HSE06 predicts that W at the Ti position in tetragonal Ti4N5 [No. 87] (1 in 16) has a density of states within about 0.4 eV of the Fermi energy of 0.200 states/eV per atom.
r²SCAN predicts that Mg at the Cd position in tetragonal BaPt2Cd4 [No. 136] (1 in 16) has a density of states within about 0.4 eV of the Fermi energy of 0.334 states/eV per atom.
EV93 predicts that neutral Ir on the Fe site (next to 4 Fe and 4 Ir) in cubic TiFe2Ir [No. 216] (32-atom cell) has a density of states within about 0.4 eV of the Fermi energy of 0.555 states/eV per atom, a spin polarization near the Fermi level of -20.99 %, a total spin moment per cell of 37.39 Bohr magnetons and a largest single-site spin moment (m_max) of 2.909 Bohr magnetons.
r²SCAN gives neutral Fe on the Nb site in cubic FeNbF6 [No. 225] (32-atom cell) (remark: doubtful: the run may have ended in a false, metastable or unconverged electronic or spin state) a density of states within about 0.4 eV of the Fermi energy of 0.460 states/eV per atom and a spin polarization near the Fermi level of -99.78 %.
r²SCAN gives neutral Ta on the Nb site in rhombohedral Ta6Nb [No. 148] (35-atom cell) a density of states within about 0.4 eV of the Fermi energy of 1.294 states/eV per atom.
r²SCAN+SOC gives tetragonal La2Au3AgAl4 [No. 115] a density of states within about 0.4 eV of the Fermi energy of 0.498 states/eV per atom.
r²SCAN gives neutral In on the Ca site in cubic Ca6InO8 [No. 225] (30-atom cell) a density of states within about 0.4 eV of the Fermi energy of 0.433 states/eV per atom.
MS-B86bl predicts that tetragonal TaIr5Al4 [No. 123] has a density of states within about 0.4 eV of the Fermi energy of 0.205 states/eV per atom.
PBEsol predicts that a neutral C interstitial in Ta2VMoC2 [P3m1] (24-atom cell) has a density of states within about 0.4 eV of the Fermi energy of 0.430 states/eV per atom.
r²SCAN predicts that Mn at the Pd position (site 1 of 2) in D022 TaPd3 (1 in 27) has a density of states within about 0.4 eV of the Fermi energy of 0.377 states/eV per atom, a spin polarization near the Fermi level of -7.02 %, a total spin moment per cell of 3.598 Bohr magnetons and a largest single-site spin moment (m_max) of 3.450 Bohr magnetons.
HSE06 gives In at the Ag position (site 1 of 7) in orthorhombic NiAg11Sn4 [No. 25] (1 in 22) a density of states within about 0.4 eV of the Fermi energy of 0.278 states/eV per atom.
optB88-vdW gives Ta at the Zr position (12-fold site) in tetragonal Zr5Te4 [No. 87] (4% Ta) a density of states within about 0.4 eV of the Fermi energy of 0.645 states/eV per atom.
HSE06 gives a neutral vacancy on the Ni sublattice (next to 9 Ni and 3 Sn) in rhombohedral Ni5Sn [No. 155] (24-atom cell) (remark: doubtful: the cells may be in different spin or electronic states, so their differences needn't come from the stated change) a density of states within about 0.4 eV of the Fermi energy of 0.294 states/eV per atom, a spin polarization near the Fermi level of -13.70 %, a total spin moment per cell of 12.37 Bohr magnetons and a largest single-site spin moment (m_max) of 0.927 Bohr magnetons.
LDA gives hexagonal TiSe2 (titanium diselenide) [No. 194] a density of states within about 0.4 eV of the Fermi energy of 0.516 states/eV per atom.
optB88-vdW predicts that ZnCu [Fd-3m] has a density of states within about 0.4 eV of the Fermi energy of 0.267 states/eV per atom.
r²SCAN predicts that triclinic Ca3Cu8Ga3 [No. 2] has a density of states within about 0.4 eV of the Fermi energy of 0.391 states/eV per atom.
HSE06 gives Hf2TiMoN2 [Amm2] a density of states within about 0.4 eV of the Fermi energy of 0.348 states/eV per atom.
optPBE-vdW predicts that tetragonal Ta4CuTe4Se4 [No. 119] has a density of states within about 0.4 eV of the Fermi energy of 0.679 states/eV per atom.
HSE06 predicts that a neutral Cu vacancy (6-fold site) in Sc3Cu4Sn2 [P31m] (27-atom cell) has a density of states within about 0.4 eV of the Fermi energy of 0.466 states/eV per atom.
MS-PBEl predicts that a neutral vacancy on the Al sublattice in cubic Y6Al2N [No. 225] (36-atom cell) has a density of states within about 0.4 eV of the Fermi energy of 0.839 states/eV per atom.
HSE06 gives trigonal Pt2AuAg3 [No. 164] a density of states within about 0.4 eV of the Fermi energy of 0.311 states/eV per atom.
PBEsol gives monoclinic TiVNi2Si3Ge [No. 12] a density of states within about 0.4 eV of the Fermi energy of 0.626 states/eV per atom.
r²SCAN gives a neutral Ru vacancy in RuCo4Ni2 [I4mm] (35-atom cell) a density of states within about 0.4 eV of the Fermi energy of 0.928 states/eV per atom, a spin polarization near the Fermi level of -55.87 %, a total spin moment per cell of 50.12 Bohr magnetons and a largest single-site spin moment (m_max) of 2.119 Bohr magnetons.
r²SCAN+rVV10 predicts that Fe substituting for In (site 2 of 2) in Y9In3N2 [P-3m1] (1 in 6) has a density of states within about 0.4 eV of the Fermi energy of 0.619 states/eV per atom, a spin polarization near the Fermi level of -16.30 %, a total spin moment per cell of 0.559 Bohr magnetons and a largest single-site spin moment (m_max) of 3.246 Bohr magnetons.